Calculated properties

The (010) face of LiHoGe$_{2}$Te$_{4}$ (space group Pbam) (against: TiO2) was studied in r2SCAN+rVV10 (remark: about 0.7 eV less on a face of like energy; 4f levels left out), where its semilocal ionization energy equals 4.86 eV and its electron affinity χ from a semilocal functional equals 3.86 eV.
Within r2SCAN+rVV10, In2AlN3 (space group Imm2) is found to have a net magnetization of 0.00 μB/atom.
Within HSE06+D3, W$_{4}$(AsN$_{2}$)(N$_{3}$)$_{23}$ (space group P1) is found to have a formation energy from the elements of 0.68 eV/atom.
Within r²SCAN, Mg$_{15}$Te$_{4}$Se$_{11}$ (space group P3m1) is found to have a theoretical density of 3.43 g/cc, an E$_{hull}$ (compound itself excluded from the hull) of 25 meV atom⁻¹ and a crystal binding energy relative to isolated atoms of 3.42 eV/atom.
Within r²SCAN, ThMn$_{6}$Pt$_{21}$ (space group R$\bar{3}$) is found to have a net magnetization of 1.02 μB/atom.
RaHfS$_{3}$ (space group Pnma) was studied in DD-r2SCANH with spin-orbit coupling, where its theoretical band gap E$_{g}$ equals 1.92 eV.
Within the study of a defect (r2SCAN+rVV10, against HSE06's band edges, with one trapped carrier's self-interaction removed), Li on Zn's site in BaZn2O3 (space group Cmc21) is found to have a dopant defect formation energy with E$_{F}$ at the centre of the gap of 0.18 eV.
Within r²SCAN, KAgZrSeS2 (space group P21/m) is found to have a theoretical density of 4.33 g/cc, an E$_{hull}$ (compound itself excluded from the hull) of -19 meV atom⁻¹ and a crystal binding energy relative to isolated atoms of 4.34 eV/atom.
Within r2SCAN+rVV10, AgAsS2 (space group P-1) is found to have a formation energy from the elements of -0.16 eV/atom.
Ag2SiTe3 (space group Cmc21) was studied in HSE06, where its net magnetization equals 0.00 μB/atom.
TaWPt$_{2}$ (space group P4/mmm) was studied in r²SCAN, where its net magnetization equals 0.00 μB/atom.
HgSn$_{9}$Se$_{18}$ (space group R$\bar{3}$m) was studied in r2SCAN+rVV10, where its atomic volume equals 27.1 Å³/atom.
Within G0W0 with the Wannier-Mott model (from r2SCAN), Sn$_{2}$GeO$_{6}$ (space group P4$_{2}$/mnm) (remark: with the binding by the Wannier-Mott model) is found to have a theoretical optical bandgap at the G0W0/BSE level of 3.28 eV and a lowest direct exciton energy (G0W0+BSE) of 3.28 eV.
Bi$_{4}$Sc$_{3}$InO$_{16}$ (space group P2) was studied in r²SCAN, where its net magnetization equals 0.00 μB/atom.
Within r²SCAN, Ba3NiCu2 (space group Cmcm) is found to have a bulk modulus B of 9 GPa.
LiPt$_{5}$Cu$_{3}$ (space group P$\bar{3}$m1) was studied in r²SCAN, where its net magnetization equals 0.00 μB/atom.